Q: What does DFT-r2SCAN give for a phosphorus interstitial in tantalum disilicide (TaSi₂) (space group P6₂22, No. 180) (most stable site, P next to 4 Si and 4 Ta)?
A: The Bader charge of P is -2.09 e and the Bader volume of P is 17.9 Å³.

Q: What does r2SCAN on r2SCAN+rVV10 geometries give for a P atom (bonded to 3 H, and to Cu of the surface) of intact adsorbed PH3 on bare Cu(100) slab (coverage 0.99 per nm²)?
A: The Bader charge of P (ground state) is 1.51 e, the Bader charge of P (with the core hole, counting its charge) is 0.25 e and the adsorbate's gain of Bader electrons with the core hole (which overstates the charge transfer) is 0.70.

Q: What does DFT-r2SCAN give for cadmium on the gallium site in zincblende gallium monophosphide (charge -1)?
A: The Bader charge of P (mean over 4 atoms 2.5 Å from the defect's centre) is -0.81 e and the Bader charge of Ga (mean over 12 atoms 3.9 Å from the defect's centre) is 0.80 e.

Q: What does DFT-r2SCAN give for a defect pair of phosphorus on the germanium site and aluminum on the germanium site in quartz-type germanium(IV) oxide (charge 0, atom: P with 4 O at 1.50 to 1.56 Å, part of the defect)?
A: The Bader charge of P (ground state) is 3.82 e.

Q: What does DFT-r2SCAN give for a phosphorus interstitial in moly disilicide (MoSi₂) (space group I4/mmm, No. 139) (most stable site, P next to 4 Si and 4 Mo)?
A: The Bader charge of P is -2.20 e and the Bader volume of P is 16.5 Å³.

Q: What does DFT-r2SCAN give for a defect pair of the phosphorus vacancy and cadmium on the indium site in ZB indium monophosphide (charge 0, atom: P with 1 Cd at 2.49 Å and 3 In at 2.54 to 2.55 Å, 2.5 Å from the defect) (remark: the vacancy's electrons may be shared out unevenly)?
A: The Bader charge of P (ground state) is -0.82 e and the change in the Bader charge of P (from the perfect crystal) is 0.00 e.